First-principles data

crystal & symmetry & system & measured & functional & remark & result \\
\hline
Pb2ZrNbO6 & R3m & Ag substituting for Pb (site 1 of 2), 1 in 8 & - & BEEF-vdW & - & density of electronic states g(E) within roughly 0.4 eV on either side of the Fermi level 0.302 states/eV per atom \\
MgNi6Ga8 & R-3 & - & - & SevenNet-l3i5 (machine-learned potential) & - & elastic constant C44 29.17 GPa; Poisson's ratio from the Hill-averaged bulk and shear moduli 0.346; longitudinal sound velocity vl (polycrystalline) 4.729 km/s; vt (polycrystal) 2.294 km/s; ΘD (elastic) 315.8 K \\
Heusler NbRu2Al & - & - & - & N12 & - & density of electronic states g(E) within roughly 0.4 eV on either side of the Fermi level 0.121 states/eV per atom \\
hexagonal BaTiO3 & P63/mmc & - & BaTiO3 (tetragonal, P4mm): band gap = 3.3 eV & WC & - & computed maximum bandgap in the neighbourhood of the Fermi energy 1.747 eV; computed energy of the lowest unoccupied state relative to the highest occupied state 1.747 eV \\
YAuBi2 & #123 & substitutional Pb on the Bi site (PbBi), 1/16 substitution & - & HSE06 & doubtful: the cells may differ in a second way, such as a distortion that only some of them made, so their differences needn't come from the stated change & substitutional energy 0.05 eV \\
La4RuIr & #65 & (100) face, 18.8-Å-thick slab & - & r2SCAN+SOC & - & E_vac − EF 2.62 eV \\
ZrNiAuAl & #187 & substitutional Li on the Ni site (LiNi), 1/8 substitution & - & LDA & - & density of electronic states g(E) within roughly 0.4 eV on either side of the Fermi level 0.487 states/eV per atom \\
HfTiMnRh & #99 & (110) face, 4.4-Å-thick slab & - & PBEsol & - & surface formation energy 2.26 J/m^2 \\
Ti4MoCo3 & #123 & substitutional Sc on the Ti site (ScTi) (next to 4 Co, 4 Mo and 6 Ti), 1/16 substitution & - & PBEsol & - & density of electronic states g(E) within roughly 0.4 eV on either side of the Fermi level 0.999 states/eV per atom \\
Ga8P3As2Sb3 & P3m1 & neutral P interstitial, 48-atom cell, from the pure elements & - & PBEsol & - & formation enthalpy 1.75 eV \\
La4YCu5 & #123 & substitutional K on the La site (KLa) (14-fold site), 12.5% K doping & - & v2-sregTM & - & density of electronic states g(E) within roughly 0.4 eV on either side of the Fermi level 0.965 states/eV per atom \\
CoAg2Cu & R3m & - & - & PET-OMat-S (machine-learned potential) & - & minimum optical phonon frequency ω_min at the Γ point (imaginary modes negative) 53.68 cm⁻¹ \\
Mg2C & Fm-3m & Cl substituting for C, 1 in 16 & - & mBEEF & doubtful & substitutional energy 2.15 eV \\
RuPt5 & #123 & (101) face, 8.0-Å-thick slab & - & rev-vdW-DF2 & - & density of electronic states g(E) within roughly 0.2 eV on either side of the Fermi level 1.542 states/eV per atom \\
W2V2S7Se & P3m1 & neutral V vacancy (next to 6 S), 36-atom cell, from the pure elements & - & r2SCAN+D3(BJ) & - & formation enthalpy 5.82 eV \\
Y3Bi2S & #164 & - & - & HSE06 & doubtful: it includes the strain energy of another functional's geometry & formation energy from the elements -1.43 eV/atom \\
La2Ir4CuGa3 & #115 & - & - & SG4 & - & density of electronic states g(E) within roughly 0.4 eV on either side of the Fermi level 0.477 states/eV per atom \\
Ti3TaC2N2 & R-3m & (11-20) surface, 7.6 Å film & - & rev-vdW-DF2 & doubtful: it includes the strain energy of another functional's geometry & surface formation energy 3.47 J/m^2 \\
MgLa2Zn & P4/mmm & - & - & r2SCAN & - & unit cell dimension a 3.836 angstrom; unit-cell edge length c 7.843 angstrom; mass per unit volume 5.287 g/cc; average distance from each atom to its closest neighbor 3.288 angstrom; minimum interatomic distance 3.224 angstrom \\
Nb4VMn5 & #123 & (101) face, 8.8-Å-thick slab & - & PBEsol & - & density of electronic states g(E) within roughly 0.2 eV on either side of the Fermi level 0.975 states/eV per atom \\
VAlO3 & P21/m & (100) surface, 19.6 Å film & - & vdW-DF2 & not the ground state & ionization energy 5.00 eV \\
MgO8Cl2 & P21/c & F substituting for O (site 4 of 4), 1 in 32 & - & WC & doubtful: it includes the strain energy of another functional's geometry & substitutional energy -0.76 eV \\
Y2Ru2O7 pyrochlore & - & substitutional Sn on the Y site (SnY), 1/8 substitution & - & PET-OMat-S (machine-learned potential) & - & substitutional energy 5.64 eV \\
CaMg5As4 & #164 & - & - & r2SCAN & - & unit cell dimension a 4.304 angstrom; unit-cell edge length c 13.85 angstrom \\
IrPdSi2 & P21/m & (010) surface, 8.8 Å film & - & HSE06 & - & computed band gap Eg 0.00 eV \\
sillimanite (Al2SiO5) & - & substitutional As on the Si site (AsSi), 1/4 substitution & - & AM05 & - & total spin moment per cell 0.999 μ_B; maximum atom-resolved spin moment 0.233 μ_B \\
CdSnGe2O6 & #15 & (001) face, 7.9-Å-thick slab & - & HSE06 & - & electron affinity χ 3.41 eV \\
RbCaF3 & #127 & (100) face, 12.5-Å-thick slab & - & SCAN+rVV10 & - & ionization energy 7.64 eV \\
LuInO3 & #62 & (001) face, 10.8-Å-thick slab & - & HISS+SOC & - & electron affinity χ 3.37 eV \\
Ir4CuAl2Ga & #42 & - & - & PBEsol & - & V/N 13.3 Å³/atom \\
Zn2Si2As3Sb & #5 & substitutional Sn on the Sb site (SnSb), 1/4 substitution & - & DSH & doubtful: the moment doesn't fit the electron count, so bands are partly filled on this k-mesh & computed maximum bandgap in the neighbourhood of the Fermi energy 0.676 eV; computed energy of the lowest unoccupied state relative to the highest occupied state 0.000 eV; total spin moment per cell 0.500 μ_B; maximum atom-resolved spin moment 0.149 μ_B \\
NiAu & P4/nmm & (001) surface, 13.9 Å film & - & r2SCAN & - & density of electronic states g(E) within roughly 0.2 eV on either side of the Fermi level 0.726 states/eV per atom; spin polarisation near the Fermi level -57.25 %; maximum atom-resolved spin moment 0.779 μ_B \\